DFT results

Cu2O(100) with 5.6 bridging OH per nm² (a model of copper's native oxide), reaction HfI4 → HfI3* + I* (with one of the surface's OH pulled off it and onto the Hf in the product's settled form), 1.43 nm² cell, gas at 10 Pa by transition-state theory on optB88-vdW//r²SCAN+rVV10 (remark: r2SCAN+rVV10 missed its lab check on sticking probabilities; a lower path may exist; includes a rearrangement of the surface; the saddle covers only part of the step) → log10(r_net / s⁻¹) per site at 150 °C, competing reactions neglected 4.0, log10(r_net / s⁻¹) per site at 250 °C, competing reactions neglected 3.9, log10(r_net / s⁻¹) per site at 350 °C, competing reactions neglected 3.9, log10(r_net / s⁻¹) per site at 450 °C, competing reactions neglected 3.1
clean Mo(110), reaction MoO2Cl2 → MoO2Cl2* (between the inhibitors) at a full inhibitor layer of ethanethiol (bound by EtSH → C2H5S* + ½ H2; 5.9 per nm²), supercell area 1.54 nm², p_gas = 10 Pa by transition-state theory on rev-vdW-DF2//r²SCAN+rVV10 (remark: not checked against measurements; from a constrained structure, not a true saddle; the adsorbed precursor is ionized, so this holds only at about one per cell; the inhibitors move aside, over an unknown barrier; the top may be a constrained point on the way into the layer; with estimated vibrations) → log10(r_net / s⁻¹) per site at 250 °C, competing reactions neglected -1.6, log10(r_net / s⁻¹) per site at 400 °C, competing reactions neglected -1.3, log10(r_net / s⁻¹) per site at 550 °C, competing reactions neglected -1.1
clean W(110), reaction MoF6 → MoF5* + F* at a full inhibitor layer of butanethiol (bound by BuSH → C4H9* + S* + ½ H2; 2.7 per nm²), less one molecule per cell,, supercell area 1.48 nm², p_gas = 10 Pa by transition-state theory on r²SCAN+rVV10 (remark: not checked against measurements; from a constrained structure, not a true saddle; with estimated vibrations) → log10(r_net / s⁻¹) per site at 250 °C, competing reactions neglected 4.2, log10(r_net / s⁻¹) per site at 400 °C, competing reactions neglected 4.1, log10(r_net / s⁻¹) per site at 550 °C, competing reactions neglected 3.9
amorphous Si3N4 surface with 4.3 NH2 nm⁻² and 4.3 NH nm⁻², reaction N-H* + Ru(tmm)(CO)3 → N-Ru(CO)3(tmm·H)* (Ru(tmm)(CO)3 = tricarbonyl(trimethylenemethane)ruthenium) at a full inhibitor layer of benzoic acid (bound by PhCOOH + NH2* → C7H5O2* + NH3; 4.3 per nm²), supercell area 1.16 nm², p_gas = 10 Pa by transition-state theory on HSE06-D3(BJ)//r²SCAN+rVV10 (remark: not checked against measurements; from a constrained structure, not a true saddle; its edge-sharing tetrahedra may be unusually reactive; one patch of a glass that a learned potential made; the final products' energy is unknown; the slab has a lower form; with estimated vibrations) → log10(r_net / s⁻¹) per site at 150 °C, competing reactions neglected -58.2, log10(r_net / s⁻¹) per site at 250 °C, competing reactions neglected -47.2, log10(r_net / s⁻¹) per site at 350 °C, competing reactions neglected -39.7
methylated amorphous SiO2 (a model of SiOCH), with 2.8 Si-CH3 and 1.4 OH per nm², carrying the product of C-H* + RuO4 → C-(RuO4·H)*, reaction RuO2(OH)(μ-O)* + H2 → RuHO(OH)2(μ-O)*, supercell area 1.45 nm², p_gas = 10 Pa by transition-state theory on r²SCAN+rVV10 (remark: not checked against measurements; one patch of a glass that a learned potential made; the product can fall back, so it assumes a further step that takes 1 s; the slab may have a lower form) → log10(r_net / s⁻¹) per site at 150 °C, competing reactions neglected -10.4, log10(r_net / s⁻¹) per site at 250 °C, competing reactions neglected -7.9, log10(r_net / s⁻¹) per site at 350 °C, competing reactions neglected -6.3, log10(r_net / s⁻¹) per site at 450 °C, competing reactions neglected -6.0
TiN(111) + 1 ML O (next-layer N sites) + 1/3 ML H (on O), reaction [C5H13O2Si]* + Ru(tmm)(CO)3 → [C5H13O2Si]Ru(tmm)(CO)2* + CO (Ru(tmm)(CO)3 = tricarbonyl(trimethylenemethane)ruthenium) at a full inhibitor layer of trimethoxy(propyl)silane (bound by Si(nPr)(OMe)3 + H* → SiC5H13O2* + CH4O; 1.8 per nm²), supercell area 1.62 nm², p_gas = 10 Pa by transition-state theory on rev-vdW-DF2//r²SCAN+rVV10 (remark: not checked against measurements; with estimated vibrations) → log10(r_net / s⁻¹) per site at 150 °C, competing reactions neglected -19.8, log10(r_net / s⁻¹) per site at 250 °C, competing reactions neglected -16.1, log10(r_net / s⁻¹) per site at 350 °C, competing reactions neglected -13.6
amorphous HfO2 with 6.7 OH per nm², reaction EtSH → SEt* + H* (by S-H scission; EtSH = ethanethiol), 1.19 nm² cell, gas at 10 Pa by transition-state theory on HSE06-D3(BJ)//r²SCAN+rVV10 (remark: r2SCAN+rVV10 missed its lab check on sticking probabilities; one patch of a glass that a learned potential made; other bonds change too; the product can fall back, so it assumes a further step that takes 1 s; with estimated vibrations) → log10(r_net / s⁻¹) per site at 150 °C, competing reactions neglected -1.4, log10(r_net / s⁻¹) per site at 250 °C, competing reactions neglected -3.7, log10(r_net / s⁻¹) per site at 350 °C, competing reactions neglected -5.2, log10(r_net / s⁻¹) per site at 450 °C, competing reactions neglected -6.3
bare Ru(0001), reaction Hf(NEtMe)4 → Hf(NEtMe)3* + NEtMe* (Hf(NEtMe)4 = tetrakis(ethylmethylamido)hafnium) at a full inhibitor layer of acetylacetone (enol) (bound by Hacac → C5H7O2* + ½ H2; 2.5 per nm²), less one molecule per cell,, 1.57 nm² cell, gas at 10 Pa by transition-state theory on rev-vdW-DF2//r²SCAN+rVV10 (remark: not checked against measurements; from a constrained structure, not a true saddle; other bonds change too; the product can fall back, so it assumes a further step that takes 1 s; with estimated vibrations) → log10(r_net / s⁻¹) per site at 150 °C, competing reactions neglected -15.2, log10(r_net / s⁻¹) per site at 250 °C, competing reactions neglected -16.2, log10(r_net / s⁻¹) per site at 350 °C, competing reactions neglected -16.8
a-Ta2O5 with a surface OH coverage of 4.7 per nm², reaction Hf(NMe2)4 → Hf(NMe2)3* + NMe2* (Hf(NMe2)4 = tetrakis(dimethylamido)hafnium), supercell area 1.27 nm², p_gas = 10 Pa by transition-state theory on optB88-vdW//r²SCAN+rVV10 (remark: r2SCAN+rVV10 missed its lab check on sticking probabilities; crowded by its periodic images; one patch of a glass that a learned potential made; the product can fall back, so it assumes a further step that takes 1 s; the slab has a lower form; with estimated vibrations) → log10(r_net / s⁻¹) per site at 150 °C, competing reactions neglected -2.2, log10(r_net / s⁻¹) per site at 250 °C, competing reactions neglected -2.0, log10(r_net / s⁻¹) per site at 350 °C, competing reactions neglected -4.2, log10(r_net / s⁻¹) per site at 450 °C, competing reactions neglected -6.4
hydrogen-terminated 4H-SiC(0001) surface with one H bonded to each topmost Si, reaction Si-H* + MoO2Cl2 → Si-Cl* + MoHO2Cl, supercell area 0.98 nm², p_gas = 10 Pa by transition-state theory on optB88-vdW//r²SCAN+rVV10 (remark: r2SCAN+rVV10 missed its lab check on sticking probabilities; on the hexagonally stacked one of this polytype's two terraces; with estimated vibrations) → log10(r_net / s⁻¹) per site at 150 °C, competing reactions neglected -16.1, log10(r_net / s⁻¹) per site at 250 °C, competing reactions neglected -13.1, log10(r_net / s⁻¹) per site at 350 °C, competing reactions neglected -11.1, log10(r_net / s⁻¹) per site at 450 °C, competing reactions neglected -9.6
bare Cu(111), reaction benzotriazole → C6H4N3* + H* (by N-H scission), 0.88 nm² cell, gas at 10 Pa by transition-state theory on rev-vdW-DF2//r²SCAN+rVV10 (remark: this method missed its lab check on sticking probabilities; assumes that the H is carried off) → log10(r_net / s⁻¹) per site at 150 °C, competing reactions neglected 0.9, log10(r_net / s⁻¹) per site at 250 °C, competing reactions neglected 0.6, log10(r_net / s⁻¹) per site at 350 °C, competing reactions neglected 0.5, log10(r_net / s⁻¹) per site at 450 °C, competing reactions neglected 0.5
a-Al2O3 with a surface OH coverage of 7.2 per nm², reaction [C6H6N]* + Mo(NtBu)2(NMe2)2 → NMe2* + [C6H6N]Mo(NtBu)2(NMe2) (Mo(NtBu)2(NMe2)2 = bis(tert-butylimido)bis(dimethylamido)molybdenum) at a full inhibitor layer of aniline (bound by aniline + OH* → C6H6N* + H2O; 4.5 per nm²), supercell area 1.11 nm², p_gas = 10 Pa by transition-state theory on rev-vdW-DF2//r²SCAN+rVV10 (remark: not checked against measurements; a higher saddle may lie on the way; a surface atom is drawn up, over an unknown barrier; an inhibitor lifts off the surface, over an unknown barrier; crowded by its periodic images; from a constrained structure, not a true saddle; includes a rearrangement of the surface; one patch of a glass that a learned potential made; the slab has a lower form; the top may be a constrained point on the way into the layer; with estimated vibrations) → log10(r_net / s⁻¹) per site at 150 °C, competing reactions neglected -36.1, log10(r_net / s⁻¹) per site at 250 °C, competing reactions neglected -29.5, log10(r_net / s⁻¹) per site at 350 °C, competing reactions neglected -25.6